compound; space group; functional; optical birefringence; refr. index
TlNi2S3; P-3m1; r2SCAN, of the electrons alone, at long wavelengths; 0.168; 4.980